Computed values

bare β-Si3N4(0001), surface N atom (bonded to H and 2 Si; 0.3 Å below the adsorbate-free surface's top heavy atom) beside reacted SiH(NMe2)3 (split into C6H18N3Si (on N and Si) and H (on N)), coverage 0.67 per nm²; PBEsol ΔSCF on r2SCAN+rVV10 geometries (remark: its lab check passed, but had no case like this; the surface is metastable, as it has a lower form; other products may be lower); core-level N 1s binding energy (from the vacuum level of the adsorbate-free surface, calibrated to one measured line) 403.69 eV; core-level N 1s binding-energy shift (relative to the substrate's own line) 0.88 eV
Ir(111), with a quarter layer of O in fcc hollows (2×2), N atom (in C2H7NSi; bonded to 2 C and Si, and to Ir of the surface) of reacted SiH3(NMe2) (split into C2H7NSi (on Ir and O), H (on Ir) and OH (with O from the slab, with no bond to the surface)), coverage 0.98 per nm²; PBEsol ΔSCF on r2SCAN+rVV10 geometries (remark: its lab check passed, but had no case like this; other products may be lower); core-level N 1s binding energy (from the Fermi level, calibrated to one measured line) 398.81 eV
amorphous HfO2 on an amorphous InGaZn4O7 substrate, added N atom (bonded to 1 O at 1.51 Å, 1 Ga at 1.93 Å, 1 Zn at 2.14 Å and 1 Hf at 2.34 Å; 0.2 Å into the amorphous HfO2 from the interface) at an O vacancy with added N (charge +1; 0.2 Å into the amorphous HfO2 from the interface) in a stack; r2SCAN ΔSCF on HSE06 geometries (remark: atoms' shifts narrowly missed their lab check; one small model of the interface); core-level N 1s binding energy (on a scale that puts the mean O 1s line of the amorphous HfO2 at 531 eV, calibrated to one measured line of each element) 399.68 eV
pristine (010) facet of Pnma NiSi (smallest lattice constant b), N atom (bonded to 2 C and Hf; one of 2 alike) of intact adsorbed Hf(NMe2)4, adsorbed at a surface density of 0.44 × 10¹⁴ per cm²; r2SCAN ΔSCF on r2SCAN+rVV10 geometries (remark: its lab check passed, but had no case like this; the thin slab distorts; the surface is metastable, as it has a lower form; partly dissociated, with a bond stretched by over 18%); core-level N 1s binding energy (from the Fermi level, calibrated to one measured line) 398.02 eV
bare Si0.5Ge0.5(100), with buckled dimers (p(2×2)), N atom (bonded to 2 H and C, and to Si of the surface) of intact adsorbed aniline, coverage 0.82 per nm²; HSE06 ΔSCF on r2SCAN+rVV10 geometries (remark: one random arrangement of the alloy); core-level N 1s binding energy (from the vacuum level of the adsorbate-free surface, calibrated to one measured line) 406.38 eV
monoclinic ZrO2(-111) hydroxylated to 4.5 bridged OH groups/nm², N atom (bonded to 2 H and N; donating an H bond to O) of intact adsorbed N2H4, adsorbed at a surface density of 0.75 × 10¹⁴ per cm²; HSE06 ΔSCF on r2SCAN+rVV10 geometries (remark: its lab check passed, but had no case like this); core-level N 1s binding energy (from the vacuum level of the adsorbate-free surface, calibrated to one measured line) 405.03 eV
α-cristobalite SiO2(101) with 2.4 OSiMe3 and 2.4 OH per nm², N atom (in a molecule with no bond to the surface; bonded to 3 C; one of 2 alike) of intact adsorbed 1,3-dimethylimidazol-2-ylidene, coverage 0.61 per nm²; r2SCAN ΔSCF on r2SCAN+rVV10 geometries (remark: its lab check passed, but had no case like this; one of several forms of this termination); core-level N 1s binding energy (from the vacuum level of the adsorbate-free surface, calibrated to one measured line) 405.91 eV
a-Ta2O5 functionalized with OH at 4.7 groups/nm², N atom (in C4H13N2OTi; bonded to 2 C and Ti) of the adsorbed product of the step O-Ti(NMe2)3* + H2O → O-Ti(NMe2)2(OH)* + HNMe2 (earlier: Ti(NMe2)4 binds at O-H and loses NMe2 as HNMe2), adsorbed at a surface density of 0.79 × 10¹⁴ per cm²; HSE06 ΔSCF on r2SCAN+rVV10 geometries (remark: its lab check passed, but had no case like this; one small patch, and a learned potential made the glass; the surface is metastable, as it has a lower form; the product may have lower forms); core-level N 1s binding energy (from the vacuum level of the adsorbate-free surface, calibrated to one measured line) 402.92 eV
pristine cobalt (0001) substrate, N atom (bonded to 3 C, and to Co of the surface) of intact adsorbed NEt3, adsorbed at a surface density of 1.19 × 10¹⁴ per cm²; r2SCAN ΔSCF on r2SCAN+rVV10 geometries (remark: its lab check passed, but had no case like this; the hole is probably overscreened in this small cell); core-level N 1s binding energy (from the Fermi level, calibrated to one measured line) 399.61 eV
bare GaN(10-10) surface, surface N atom (bonded to 3 Ga, and to Cl of the adsorbate; level with the adsorbate-free surface's top heavy atom) beside reacted Cl2 (split into Cl (on N) and Cl (on Ga)), adsorbed at a surface density of 1.01 × 10¹⁴ per cm²; PBEsol ΔSCF on r2SCAN+rVV10 geometries (remark: its lab check passed, but had no case like this; other products may be lower; less sure, as electrons probably drifted into a level that the hole pulls down); core-level N 1s binding energy (from the vacuum level of the adsorbate-free surface, calibrated to one measured line) 403.77 eV; core-level N 1s binding-energy shift (relative to the substrate's own line) 1.69 eV
Si(100)-(2×1), with one F on each dimer atom, N atom (bonded to 2 C and Zr; one of 3 alike) of intact adsorbed Zr(NMe2)4, coverage 0.85 per nm²; PBEsol ΔSCF on r2SCAN+rVV10 geometries (remark: its lab check passed, but had no case like this; at best metastable, as a reacted form is lower); core-level N 1s binding energy (from the vacuum level of the adsorbate-free surface, calibrated to one measured line) 403.79 eV
bare GaAs(110) surface, N atom (bonded to 2 H and N) of intact adsorbed N2H4, adsorbed at a surface density of 0.74 × 10¹⁴ per cm²; PBEsol ΔSCF on r2SCAN+rVV10 geometries (remark: its lab check passed, but had no case like this); core-level N 1s binding energy (from the vacuum level of the adsorbate-free surface, calibrated to one measured line) 405.35 eV
bare w-ZnO(10-10), N atom (in C2H6N; bonded to 2 C, and to 2 Zn of the surface) of the adsorbed product of the step Zr(NMe2)4 → Zr(NMe2)3* + NMe2*, adsorbed at a surface density of 0.75 × 10¹⁴ per cm²; HSE06 ΔSCF on r2SCAN+rVV10 geometries (remark: its lab check passed, but had no case like this; the product may have lower forms); core-level N 1s binding energy (from the vacuum level of the adsorbate-free surface, calibrated to one measured line) 403.14 eV
bare monoclinic HfO2(001), N atom (bonded to N) of intact adsorbed N2, coverage 0.95 per nm²; r2SCAN ΔSCF on r2SCAN+rVV10 geometries (remark: its lab check passed, but had no case like this; the surface is metastable, as it has a lower form; less sure, as electrons probably drifted into a level that the hole pulls down); core-level N 1s binding energy (from the vacuum level of the adsorbate-free surface, calibrated to one measured line) 407.81 eV
MIM structure with a monoclinic ZrO2(010) dielectric and TiN(001) electrodes, N atom (bonded to 5 Ti at 2.03 to 2.20 Å; 2.9 Å from the defect's centre; in the electrode's outer plane) at O on N's site (in the electrode's outer plane) in a stack; LAK ΔSCF on r2SCAN geometries (remark: atoms' shifts narrowly missed their lab check; one small model of the interface; the stack has a lower, rebuilt form; the stack's own moments are left out); core-level N 1s binding energy (from the Fermi level, calibrated to one measured line) 396.47 eV; core-level N 1s binding-energy shift (relative to the mean line inside the electrode without the defect) -0.50 eV
Ru(0001), with a quarter layer of O in hcp hollows (2×2), N atom (bonded to H and 2 C, and to Ru of the surface; donating an H bond to O) of intact adsorbed HNEt2, coverage 0.99 per nm²; r2SCAN ΔSCF on r2SCAN+rVV10 geometries (remark: its lab check passed, but had no case like this); core-level N 1s binding energy (from the Fermi level, calibrated to one measured line) 399.25 eV
bare MgO(100), N atom (bonded to 2 C and Si, and to Mg of the surface; one of 2 alike) of intact adsorbed SiH2(NEt2)2, coverage 0.57 per nm²; PBEsol ΔSCF on r2SCAN+rVV10 geometries (remark: its lab check passed, but had no case like this); core-level N 1s binding energy (from the vacuum level of the adsorbate-free surface, calibrated to one measured line) 402.85 eV